## Bi2O2Se [I4/mmm], +3% biaxial strain in the (100) plane, other dimensions held
DFT-LDA results
lowest optical phonon frequency at Γ (imaginary shown as negative): -48.37 cm-1

## LuAlTa2O8 [P2/m]
HSE06 hybrid DFT results
cell volume per atom: 11.5 Å³ per atom